- Ta6WGe7 in C2/m: PBEsol+SOC (remark: doubtful: it includes the strain energy of another functional's geometry) formation energy per atom 0.00 eV per atom
- rhombohedral BiScAl2O6 in R3, no. 146: PBEsol formation energy per atom -2.70 eV per atom